Computed values

compound; system; method; remark; result
antiparallel bilayer SnSe2 with AbC AcB stacking; notation starts at the bottom, capitals mark anions, charge added by symmetric dual gating, carriers thermalized at 300 K, structure kept fixed; rev-vdW-DF2; not checked against measurements; "share of the carriers on layer 1 from the bottom with 3×10¹³ holes per cm² 0.56; share of the carriers on layer 2 from the bottom with 3×10¹³ holes per cm² 0.44; share of the carriers on layer 1 from the bottom with 1×10¹³ holes per cm² 0.59; share of the carriers on layer 2 from the bottom with 1×10¹³ holes per cm² 0.41; share of the carriers on layer 1 from the bottom with 0.3×10¹³ holes per cm² 0.61; share of the carriers on layer 2 from the bottom with 0.3×10¹³ holes per cm² 0.39"
4-layer stack of InSe in AbbA BccB CaaC AbbA stacking; notation starts at the bottom, capitals mark anions, charge added by symmetric dual gating, carriers thermalized at 300 K, structure kept fixed; rev-vdW-DF2; not checked against measurements; "share of the carriers on layer 1 from the bottom with 3×10¹³ holes per cm² 0.19; share of the carriers on layer 2 from the bottom with 3×10¹³ holes per cm² 0.30; share of the carriers on layer 3 from the bottom with 3×10¹³ holes per cm² 0.31; share of the carriers on layer 4 from the bottom with 3×10¹³ holes per cm² 0.20; share of the carriers on layer 1 from the bottom with 1×10¹³ holes per cm² 0.17; share of the carriers on layer 2 from the bottom with 1×10¹³ holes per cm² 0.33"
R-stacked bilayer H-MoTe2 in the AbA BcB configuration; notation starts at the bottom, capitals mark anions, charge added by symmetric dual gating, carriers thermalized at 300 K, structure kept fixed; r2SCAN+rVV10; not checked against measurements; "share of the carriers on layer 1 from the bottom with 3×10¹³ holes per cm² 0.42; share of the carriers on layer 2 from the bottom with 3×10¹³ holes per cm² 0.58; share of the carriers on layer 1 from the bottom with 1×10¹³ holes per cm² 0.34; share of the carriers on layer 2 from the bottom with 1×10¹³ holes per cm² 0.66; share of the carriers on layer 1 from the bottom with 0.3×10¹³ holes per cm² 0.27; share of the carriers on layer 2 from the bottom with 0.3×10¹³ holes per cm² 0.73"
a parallel bilayer of MoS2 in AbA BcB stacking; sites lettered from the bottom, anions in capitals, doped by two symmetric gates, carriers at 300 K, atoms held fixed; rev-vdW-DF2 with spin-orbit coupling; not checked against measurements; "share of the carriers on layer 1 from the bottom with 3×10¹³ holes per cm² 0.47; share of the carriers on layer 2 from the bottom with 3×10¹³ holes per cm² 0.53; share of the carriers on layer 1 from the bottom with 1×10¹³ holes per cm² 0.47; share of the carriers on layer 2 from the bottom with 1×10¹³ holes per cm² 0.53; share of the carriers on layer 1 from the bottom with 0.3×10¹³ holes per cm² 0.46; share of the carriers on layer 2 from the bottom with 0.3×10¹³ holes per cm² 0.54"
a 3-layer stack of WS2 in AbA BcB AbA stacking; sites lettered from the bottom, anions in capitals, doped by two symmetric gates, carriers at 300 K, atoms held fixed; LDA; not checked against measurements; "share of the carriers on layer 1 from the bottom with 3×10¹³ holes per cm² 0.22; share of the carriers on layer 2 from the bottom with 3×10¹³ holes per cm² 0.56; share of the carriers on layer 3 from the bottom with 3×10¹³ holes per cm² 0.22; share of the carriers on layer 1 from the bottom with 1×10¹³ holes per cm² 0.20; share of the carriers on layer 2 from the bottom with 1×10¹³ holes per cm² 0.59; share of the carriers on layer 3 from the bottom with 1×10¹³ holes per cm² 0.20"
rhombohedral-stacked MoSe2 bilayer in the AbA BcB configuration; notation starts at the bottom, capitals mark anions, charge added by symmetric dual gating, carriers thermalized at 300 K, structure kept fixed; r2SCAN+rVV10; not checked against measurements; "share of the carriers on layer 1 from the bottom with 3×10¹³ holes per cm² 0.47; share of the carriers on layer 2 from the bottom with 3×10¹³ holes per cm² 0.53; share of the carriers on layer 1 from the bottom with 1×10¹³ holes per cm² 0.47; share of the carriers on layer 2 from the bottom with 1×10¹³ holes per cm² 0.53; share of the carriers on layer 1 from the bottom with 0.3×10¹³ holes per cm² 0.47; share of the carriers on layer 2 from the bottom with 0.3×10¹³ holes per cm² 0.53"
a bilayer of MoSSe (S-Mo-Se from the bottom) on MoSSe (Se-Mo-S from the bottom) in AbA BcB stacking; sites lettered from the bottom, anions in capitals, doped by two symmetric gates, carriers at 300 K, atoms held fixed; rev-vdW-DF2 with spin-orbit coupling; not checked against measurements; "share of the carriers on layer 1 from the bottom with 3×10¹³ holes per cm² 0.47; share of the carriers on layer 2 from the bottom with 3×10¹³ holes per cm² 0.53; share of the carriers on layer 1 from the bottom with 1×10¹³ holes per cm² 0.47; share of the carriers on layer 2 from the bottom with 1×10¹³ holes per cm² 0.53; share of the carriers on layer 1 from the bottom with 0.3×10¹³ holes per cm² 0.47; share of the carriers on layer 2 from the bottom with 0.3×10¹³ holes per cm² 0.53"
antiparallel WSe2/MoSe2 van der Waals bilayer with stacking sequence AbA/CbC (bottom layer first); stacking written from the bottom layer up, anion sites capitalized, lattice mismatch fully accommodated by strain, field-effect doping with two symmetric gates, 300 K electronic temperature, no relaxation upon doping; rev-vdW-DF2 with spin-orbit coupling; not checked against measurements; "share of the carriers on layer 1 from the bottom with 3×10¹³ holes per cm² 0.82; share of the carriers on layer 2 from the bottom with 3×10¹³ holes per cm² 0.18; share of the carriers on layer 1 from the bottom with 1×10¹³ holes per cm² 0.98; share of the carriers on layer 2 from the bottom with 1×10¹³ holes per cm² 0.02; share of the carriers on layer 1 from the bottom with 0.3×10¹³ holes per cm² 0.99; share of the carriers on layer 2 from the bottom with 0.3×10¹³ holes per cm² 0.01"